{"formula": "gas-phase EI fragmentation pathway GaCl2I + e⁻ → GaCl2 + I⁺ + 2e⁻", "xc": "r2SCAN-D4//ωB97X-D3(BJ)", "remark": "not checked against measurements", "thermochemical threshold energy at 0 K [eV]": 13.25}
{"formula": "free-electron attachment to vapor-phase CHF2CF2CH2F releasing one fluorine atom and leaving CHF2CFCH2F⁻ as a loosely bound adduct of its fragments", "case": "parent molecule: 1,1,2,2,3-pentafluoropropane", "xc": "ωB97M-V//ωB97X-D3(BJ)", "remark": "not checked against measurements", "thermochemical threshold energy at 0 K [eV]": 2.38}
{"formula": "the gas-phase dissociative electron attachment e⁻ + SiEtF2 → SiF2 + C2H5⁻", "xc": "r2SCAN-D4//ωB97X-D3(BJ)", "remark": "not checked against measurements", "thermochemical threshold energy at 0 K [eV]": 2.18}
{"formula": "F-atom loss on electron ionization of gaseous MoF3 (products: MoF2⁺ + F + 2 e⁻)", "xc": "PBE0-D3(BJ)//ωB97X-D3(BJ)", "remark": "not checked against measurements", "thermochemical threshold energy at 0 K [eV]": 14.11}
{"formula": "gas-phase dissociative ionization e⁻ + Mo(EtCp)H2 → Mo(EtCp)H + H⁺ + 2 e⁻", "xc": "PBE0-D3(BJ)//ωB97X-D3(BJ)", "remark": "not checked against measurements; a ground state's spin is unsure", "thermochemical threshold energy at 0 K [eV]": 16.39}
{"formula": "the gas-phase ion-pair formation e⁻ + La(NH2)2 → La(NH2)⁺ + NH2⁻ + e⁻", "xc": "PBE0-D3(BJ)//ωB97X-D3(BJ)", "remark": "not checked against measurements", "thermochemical threshold energy at 0 K [eV]": 8.50}
{"formula": "the gas-phase dissociative electron attachment e⁻ + TiCl2Br2 → TiCl2Br⁻ + Br", "xc": "B2GP-PLYP-D3(BJ)//ωB97X-D3(BJ)", "remark": "not checked against measurements", "thermochemical threshold energy at 0 K [eV]": 1.38}
{"formula": "gas-phase ion-pair formation e⁻ + Ir(thd)(CO)2 → Ir(thd)(CO)⁻ + CO⁺ + e⁻", "case": "thd: 2,2,6,6-tetramethyl-3,5-heptanedionato", "xc": "PBE0-D3(BJ)//ωB97X-D3(BJ)", "remark": "not checked against measurements", "thermochemical threshold energy at 0 K [eV]": 15.48}
{"formula": "gas-phase dissociative electron attachment e⁻ + SiCl2(OEt) → SiCl(OEt)⁻ + Cl", "xc": "ωB97M-V//ωB97X-D3(BJ)", "remark": "not checked against measurements", "thermochemical threshold energy at 0 K [eV]": 2.24}
{"formula": "gas-phase dissociative electron attachment e⁻ + GeMeCl2 → GeCl2⁻ + CH3", "xc": "CCSD(T)//ωB97X-D3(BJ)", "remark": "not checked against measurements", "thermochemical threshold energy at 0 K [eV]": -0.19}
{"formula": "dissociative (e,2e) ionization of gas-phase InO(OH) to OH⁺ and neutral InO", "xc": "r2SCAN-D4//ωB97X-D3(BJ)", "remark": "not checked against measurements", "thermochemical threshold energy at 0 K [eV]": 16.02}
{"formula": "gas-phase dissociative ionization e⁻ + TiF2(NMe2) → TiF2⁺ + NMe2 + 2 e⁻", "xc": "PBE0-D3(BJ)//ωB97X-D3(BJ)", "remark": "not checked against measurements", "thermochemical threshold energy at 0 K [eV]": 11.47}
{"formula": "dissociative electron capture by gaseous ZrO(OH)2 to form the ZrO(OH)⁻ anion and neutral OH", "xc": "CCSD(T)//ωB97X-D3(BJ)", "remark": "not checked against measurements", "thermochemical threshold energy at 0 K [eV]": 3.82}
{"formula": "gas-phase ion-pair formation e⁻ + LaH(vinyl)2 → LaH(vinyl)⁺ + C2H3⁻ + e⁻", "xc": "ωB97M-V//ωB97X-D3(BJ)", "remark": "not checked against measurements", "thermochemical threshold energy at 0 K [eV]": 7.89}
{"formula": "dissociative attachment of an electron to an isolated Al(O2CH) molecule yielding O2CH⁻ and atomic Al", "xc": "r2SCAN-D4//ωB97X-D3(BJ)", "remark": "not checked against measurements", "thermochemical threshold energy at 0 K [eV]": 1.83}
{"formula": "gas-phase ion-pair formation e⁻ + ZrF4(OMe2) → ZrF3(OMe2)⁺ + F⁻ + e⁻", "xc": "B2GP-PLYP-D3(BJ)//ωB97X-D3(BJ)", "remark": "not checked against measurements", "thermochemical threshold energy at 0 K [eV]": 9.12}